Sc-Au-Zn-In compound ScAuZnIn in No. 216
functional: r2SCAN+SOC
remark: doubtful: it includes the strain energy of another functional's geometry
heat of formation: -0.5 eV/atom

InSbSTe2 in No. 6, 2D sheet, 1L nanosheet
functional: MS-PBEl
remark: doubtful
E_vac − E_CBM: 4.7 eV

In3GaAs2Sb2 in No. 25, Te-for-Sb substitution, substituted fraction x = 1/8
functional: DFT-r2SCAN
substitution energy: 0.0 eV

calcium platinum antimonide (CaPtSb) in No. 62
functional: revTPSS
density of states within about 0.4 eV of the Fermi energy: 0.397 states/eV per atom